Simulation summary

Calculations on Hg on Zr's site in monoclinic ZrO2 (P21/c) (charge -2, atom: Zr with 7 O at 1.96 to 2.33 Å, 3.9 Å from the defect) with HSE06 ΔSCF on r2SCAN geometries (remark: such values missed their lab check, which had only other elements) yield an E$_{B}$(Zr 3d) − E$_{B}$(Zr 3d, perfect crystal) of -0.56 eV.
With PBEsol ΔSCF on HSE06 geometries, we obtain for a Zr atom (bonded to 7 O at 2.03 to 2.37 Å; 6.3 Å into the orthorhombic Hf0.5Zr0.5O2 from the interface) in a stack of o-Hf$_{0.5}$Zr$_{0.5}$O$_{2}$(100) on a-SiO$_{2}$ (remark: atoms' shifts narrowly missed their lab check; one small model of the interface; the alloy is an ordered stand-in) a Zr 3d core-level shift relative to the mean binding energy inside orthorhombic Hf$_{0.5}$Zr$_{0.5}$O$_{2}$ of -0.01 eV, an initial-state part of the Zr 3d shift (relative to the mean line inside the orthorhombic Hf0.5Zr0.5O2) of -0.02 eV and a final-state (screening) part of the Zr 3d shift (relative to the mean line inside the orthorhombic Hf0.5Zr0.5O2) of 0.01 eV.